Computed values

When Ti29N30 (No. 2) is calculated with r2SCAN, the crystallographic density D_x is 5.31 g/cc, the decomposition energy ΔE_d (compound minus competing phases) is -2 meV atom⁻¹, the E_coh is 6.66 eV atom⁻¹ and the total DOS at the Fermi energy is 0.37 per eV per atom.
When La2CBr2 (No. 164) is calculated with r²SCAN+D4, the crystallographic density D_x is 5.22 g/cc.